{"formula": "Ba3Sc(CO3)F7", "sg": "Cmcm", "xc": "DFT (r2SCAN)", "number of electrons in occupied 5p states per Ba atom": 5.9, "normalized first moment of the occupied Ba 5p projected density of states about the VBM [eV]": -9.77, "number of electrons in occupied 3d states per Sc atom": 1.0, "normalized first moment of the occupied Sc 3d projected density of states about the VBM [eV]": -3.35, "number of electrons in occupied 2p states per C atom": 1.4, "normalized first moment of the occupied C 2p projected density of states about the VBM [eV]": -5.22}
{"formula": "C16H10CdN6S2", "sg": "P-1", "xc": "r2SCAN+rVV10", "number of electrons in occupied 4d states per Cd atom": 10, "normalized first moment of the occupied Cd 4d projected density of states about the VBM [eV]": -6.73, "number of electrons in occupied 2p states per C atom": 2.7, "normalized first moment of the occupied C 2p projected density of states about the VBM [eV]": -4.84, "number of electrons in occupied 2p states per N atom": 3.5, "normalized first moment of the occupied N 2p projected density of states about the VBM [eV]": -3.73}